Computed values

At the DFT (r2SCAN) level, a N_i center in orthorhombic Lu2O12W3 (remark: with one O atom pushed out of its site) shows a binding energy Eb of one inserted N atom of -3.56 eV and a change in cell volume induced by one extra nitrogen atom of -1.0 Å³.
At the DFT (r2SCAN) level, a N_i center in B3Hf2 (Cmcm) shows a binding energy Eb of one inserted N atom of 1.75 eV, a change in cell volume induced by one extra nitrogen atom of 6.0 Å³ and a change in total magnetization of the cell upon insertion of one N atom of 0.00 μ_B.
According to DFT (r2SCAN), a N_i center in AgIn8La2 (P4/mmm) has a binding energy Eb of one inserted N atom of -0.26 eV, a change in cell volume induced by one extra nitrogen atom of 7.5 Å³ and a change in total magnetization of the cell upon insertion of one N atom of 0.00 μ_B.
According to DFT (r2SCAN), a N_i center in Mg5Pr (P6/mmm) (remark: 4f moments left out) has a binding energy Eb of one inserted N atom of 1.57 eV, a change in cell volume induced by one extra nitrogen atom of 1.0 Å³ and a change in total magnetization of the cell upon insertion of one N atom of 0.00 μ_B.
At the DFT (r2SCAN) level, a N_i center in CuNbTi (P4/nmm) shows a binding energy Eb of one inserted N atom of 2.81 eV, a change in cell volume induced by one extra nitrogen atom of 6.8 Å³ and a change in total magnetization of the cell upon insertion of one N atom of 0.00 μ_B.
At the DFT (r2SCAN) level, a N_i center in Co7Ge (Pmm2) shows a binding energy Eb of one inserted N atom of -0.78 eV, a change in cell volume induced by one extra nitrogen atom of 6.0 Å³ and a change in total magnetization of the cell upon insertion of one N atom of -1.32 μ_B.
At the DFT (r2SCAN) level, a N_i center in CuTiW (P4/nmm) shows a binding energy Eb of one inserted N atom of 1.41 eV, a change in cell volume induced by one extra nitrogen atom of 8.2 Å³ and a change in total magnetization of the cell upon insertion of one N atom of 0.00 μ_B.
According to DFT (r2SCAN), a N_i center in Cu8Si (I4/mmm) has a binding energy Eb of one inserted N atom of -1.39 eV, a change in cell volume induced by one extra nitrogen atom of 9.6 Å³ and a change in total magnetization of the cell upon insertion of one N atom of 0.00 μ_B.
According to DFT (r2SCAN), interstitial N in SiO2 (C2/m) has a binding energy Eb of one inserted N atom of -4.70 eV, a change in cell volume induced by one extra nitrogen atom of -4.1 Å³ and a change in total magnetization of the cell upon insertion of one N atom of 3 μ_B.
At the DFT (r2SCAN) level, a N_i center in C3V4 (Cmmm) shows a binding energy Eb of one inserted N atom of 2.13 eV, a change in cell volume induced by one extra nitrogen atom of 2.4 Å³ and a change in total magnetization of the cell upon insertion of one N atom of 0.00 μ_B.
At the DFT (r2SCAN) level, interstitial N in epsilon-Ag3Sn (Pmmn) shows a binding energy Eb of one inserted N atom of -2.76 eV, a change in cell volume induced by one extra nitrogen atom of 10.8 Å³ and a change in total magnetization of the cell upon insertion of one N atom of 0.00 μ_B.
At the DFT (r2SCAN) level, a N_i center in P2Pd7Sn (I4/mmm) shows a binding energy Eb of one inserted N atom of -1.83 eV, a change in cell volume induced by one extra nitrogen atom of 11.2 Å³ and a change in total magnetization of the cell upon insertion of one N atom of 0.00 μ_B.
At the DFT (r2SCAN) level, interstitial N in TaGe (P213) shows a binding energy Eb of one inserted N atom of -0.64 eV, a change in cell volume induced by one extra nitrogen atom of 9.7 Å³ and a change in total magnetization of the cell upon insertion of one N atom of 0.00 μ_B.
At the DFT (r2SCAN) level, a N_i center in L12 AgCu3 (Pm-3m) shows a binding energy Eb of one inserted N atom of -1.10 eV, a change in cell volume induced by one extra nitrogen atom of 7.6 Å³ and a change in total magnetization of the cell upon insertion of one N atom of 0.00 μ_B.
According to DFT (r2SCAN), interstitial N in β-Ga2Se3 (Cc) has a binding energy Eb of one inserted N atom of -2.61 eV, a change in cell volume induced by one extra nitrogen atom of 15.6 Å³ and a change in total magnetization of the cell upon insertion of one N atom of 1 μ_B.
According to DFT (r2SCAN), a N_i center in MoNi2Rh (Pmm2) has a binding energy Eb of one inserted N atom of -0.25 eV, a change in cell volume induced by one extra nitrogen atom of 7.8 Å³ and a change in total magnetization of the cell upon insertion of one N atom of 0.00 μ_B.
At the DFT (r2SCAN) level, a N_i center in HfN2Ti3 (Amm2) shows a binding energy Eb of one inserted N atom of 2.93 eV, a change in cell volume induced by one extra nitrogen atom of 1.6 Å³ and a change in total magnetization of the cell upon insertion of one N atom of 0.00 μ_B.
According to DFT (r2SCAN), a N_i center in Mo5W11 (Pm) has a binding energy Eb of one inserted N atom of -0.95 eV, a change in cell volume induced by one extra nitrogen atom of 7.4 Å³ and a change in total magnetization of the cell upon insertion of one N atom of 0.00 μ_B.
According to DFT (r2SCAN), a N_i center in Pd3Te4 (C2/m) has a binding energy Eb of one inserted N atom of -2.87 eV, a change in cell volume induced by one extra nitrogen atom of 9.3 Å³ and a change in total magnetization of the cell upon insertion of one N atom of 0.00 μ_B.
At the DFT (r2SCAN) level, a N_i center in CuGa3Ta2 (P63/mmc) shows a binding energy Eb of one inserted N atom of -1.87 eV, a change in cell volume induced by one extra nitrogen atom of 11.3 Å³ and a change in total magnetization of the cell upon insertion of one N atom of 0.00 μ_B.
According to DFT (r2SCAN), a N_i center in Co7Fe (Fm-3m) has a binding energy Eb of one inserted N atom of -0.88 eV, a change in cell volume induced by one extra nitrogen atom of 6.1 Å³ and a change in total magnetization of the cell upon insertion of one N atom of -0.68 μ_B.
At the DFT (r2SCAN) level, interstitial N in CoNi7Si8 (P-1) shows a binding energy Eb of one inserted N atom of -1.74 eV, a change in cell volume induced by one extra nitrogen atom of 9.6 Å³ and a change in total magnetization of the cell upon insertion of one N atom of 0.00 μ_B.
At the DFT-LDA level, a N_i center in STa2 (Pbcm) shows a binding energy Eb of one inserted N atom of 1.89 eV, a change in cell volume induced by one extra nitrogen atom of 4.9 Å³ and a change in total magnetization of the cell upon insertion of one N atom of 0.00 μ_B.
At the r²SCAN+rVV10 level, a N_i center in Hg2MgSe3 (Imm2) shows a binding energy Eb of one inserted N atom of -2.88 eV, a change in cell volume induced by one extra nitrogen atom of 8.3 Å³ and a change in total magnetization of the cell upon insertion of one N atom of 1 μ_B.